We ran PBEsol on tetragonal GaTiSc2C (P4/mmm) and found that its DOS near EF (about ±0.2 eV) is 0.470 states/eV per atom, its VRH shear modulus G is 98.93 GPa, its VRH Young's modulus is 234.3 GPa, its second-order elastic constant C11 is 278.4 GPa, its second-order elastic constant C12 is 30.53 GPa and its second-order elastic constant C13 is 47.31 GPa.
We ran TASK on monoclinic SnCaNa2STe3 (Cm) (+2% equibiaxial strain in (100)) and found that its computed smallest direct gap is 2.049 eV.
When cubic AuCaBaP (F-43m) is calculated with PBEsol, the incompressibility is 50 GPa.
When trigonal Ir2Cu (P-3m1) is calculated with vdW-DF3-opt1, the DOS near EF (about ±0.2 eV) is 0.748 states/eV per atom and the average band velocity magnitude at EF is 5.568 10⁵ m/s.
When orthorhombic NbV2CN2 (Imm2) is calculated with PBEsol, the wavenumber of the lowest-lying optical phonon at the Brillouin zone centre (negative if imaginary) is 154.1 1/cm, the λep is 0.278 and the electron MFP at 300 K is 8.073 nm.
When tetragonal GaCu2Mg (P4/mmm) is calculated with SOGGA, the average volume per atom is 14 Å3/atom.
We ran r2SCAN+rVV10 on chalcopyrite SnCdAs2 (I-42d) (-0.5% equibiaxial strain in (100)) and found that its ΔE vs. the undeformed cell is 0.316 meV per atom and its ⟨σ∥⟩ (tension positive) is -0.360 GPa.
We ran PBEsol on Ir2CuSn (Fm-3m) and found that its DOS near EF (about ±0.2 eV) is 0.344 states/eV per atom, its average band velocity magnitude at EF is 6.708 10⁵ m/s, its VRH shear modulus G is 73.02 GPa, its VRH Young's modulus is 198.7 GPa, its second-order elastic constant C11 is 285.0 GPa and its second-order elastic constant C12 is 213.6 GPa.
When tetragonal PtS (P4_2/m) (+0.75% equibiaxial strain in (001)) is calculated with r2SCAN, the ΔE vs. the undeformed cell is 1.526 meV per atom and the ⟨σ∥⟩ (tension positive) is 1.883 GPa.
We ran TPSS on tetragonal Mg4Sb2O (I4/mmm) (remark: doubtful: the gap is so narrow that the bands may be inverted) and found that its effective mass of electrons is 0.24 m_0.
We ran WC on monoclinic Pb6S5 (C2/m) (+2% equibiaxial strain in (001)) and found that its DOS near EF (about ±0.4 eV) is 0.189 states/eV per atom.
When wurtzite-stannite Cu2MnSiS4 is calculated with PBEsol (remark: without LO-TO splitting), the maximum zone-center phonon frequency (no LO-TO splitting) is 504 1/cm.